| compound | case | method | remark | result |
|---|---|---|---|---|
| cubic diamond (carbon) | Pd at a substitutional site, charge 0, spin 1, about C3v symmetry, nucleus: C with 4 C at 1.54 to 1.56 Å, 2.95 Å from the atom with the most spin, mean of 3 alike | PBEsol on HSE06 geometries | - | isotropic ¹³C hyperfine coupling constant 6.67 MHz; axial component b of the carbon-13 hyperfine tensor (A∥ = a + 2b) -0.53 MHz; ∫(ρ↑ − ρ↓) dV over the atom's Voronoi cell 0.018 electrons |
| 4H-carborundum | Cl-Si pair (Cl(C)–Si(C)), 4H polytype, charge +2, spin 1/2, on the hexagonal site of C and the quasi-cubic site of C, about Cs symmetry, nucleus: C with 4 Si at 1.84 to 1.88 Å, 1.84 Å from the atom with the most spin, mean of 2 alike | r2SCAN on HSE06 geometries | in a test radical the isotropic part was over 25% off the all-electron value | isotropic ¹³C hyperfine coupling constant 26.8 MHz; axial component b of the carbon-13 hyperfine tensor (A∥ = a + 2b) 1.99 MHz |